Calculated properties

Task: estimate the HSE result for Mg₆K₅CsF₁₈ in C2/m, #12.
Answer: computed energy band gap 9.59 eV

Q: What does r²SCAN+U ΔSCF, scaled to measurement give for Mg₄Sr₃ON₄ in P2/m, #10?
A: The predicted lowest Ce³⁺ 4f → 5d excitation energy is 1.82 eV.

Task: estimate the r²SCAN+rVV10 result for AlIn₃Hf₄C₂ in P6̄m2, #187.
Answer: net spin moment 0.00 μB/atom

Task: estimate the r²SCAN result for a (010)-oriented Ga₃Cs₃Te₂S₄ surface in C2/c, #15.
Answer: E_vac − E_VBM 4.69 eV

Q: What does RPA, on RPBE's structures give for a (110)-oriented PtPd₃Sb₄ surface in P2/m, #10 (sites: 2)?
A: The H adsorption energy (RPA) is -0.05 eV, the CO adsorption energy (RPA) is -0.31 eV and the E_ads(H) − E_ads(CO) (RPA) is 0.25 eV.

Task: estimate the HSE result for FeMg₅SiO₈ in Immm, #71.
Answer: net spin moment 0.00 μB/atom

Task: estimate the r²SCAN+rVV10 result for a (100)-oriented CoTe₃ surface in Im3̄, #204.
Answer: workfunction 4.87 eV

Task: estimate the r²SCAN result for a (021)-oriented TiPr₂N₃ surface in C2/c, #15.
Answer: surface energy 1.26 J m-2

Q: What does r²SCAN give for W₂HfB₄ in Immm, #71?
A: The net spin moment is 0.00 μB/atom.

Task: estimate the r²SCAN result for a (111)-oriented Cr₃B₂ surface in Cmmm, #65.
Answer: workfunction 4.98 eV

Q: What does r²SCAN+rVV10 give for a (0001)-oriented Sc₁₆Ni₄KGe₄Te₁₆ surface in P6̄m2, #187 (spin-restricted)?
A: The surface energy is 0.16 J m-2.

Task: estimate the r²SCAN+U result for Ni₃Ge₃V₂O₁₂ in I2₁2₁2₁, #24.
Answer: cell volume per atom 10.4 Å3/atom